Computed values

Q: What does optB88-vdW give for NbHf2C2 in R-3m, rhombohedral?
A: The calculated electronic band gap is 0.0 eV.

Task: estimate the GGA-PBEsol result for Ga2AlInN3As in Pm, monoclinic.
Answer: calculated electronic band gap 0.0 eV